HSE gives an ordered Ba₀.₂Sr₀.₈O(0 1 0) slab [C2/m] (5.5 Å film) a surface energy σ of 1.3 J m⁻².
r²SCAN+SOC gives an Y₂PdGe₂(1 0 0) slab [P4/mbm] (6.8 Å film) a surface energy σ of 1.3 J m⁻².
GGA-PBEsol predicts that an YRhGe(1 1 0) slab [Pnma] (9.1 Å film) (remark: doubtful: the cells may differ in a second way, such as a distortion that only some of them made, so their differences needn't come from the stated change) has a surface energy σ of 1.9 J m⁻².
r²SCAN+SOC predicts that a ScHf₂N₃(112̄0) slab [P3̄m1] (9.5 Å film) (remark: doubtful: it includes the strain energy of another functional's geometry) has a surface energy σ of 3.0 J m⁻².